First-principles data

r2SCAN meta-GGA predicts that Ni₂Ag₂Cu₃Al₃ (Cm) (at 3 GPa) has a lattice constant a of 12.43 Å, a lattice constant b of 3.872 Å, a lattice constant c of 6.007 Å, a density of 7.427 g/cm³, a mean distance to the nearest neighbour of 2.416 Å and a shortest distance from Cu to its first shell of neighbours of 2.324 Å.

r2SCAN meta-GGA gives ordered Sn₀.₅Ge₀.₅Pb₂ (Cm) (-3% uniaxial strain along [010]) a lattice constant a of 15.76 Å, a lattice constant b of 4.559 Å, a lattice constant c of 6.852 Å, a density of 7.642 g/cm³, a mean distance to the nearest neighbour of 2.778 Å and a shortest distance from Sn to its first shell of neighbours of 2.655 Å.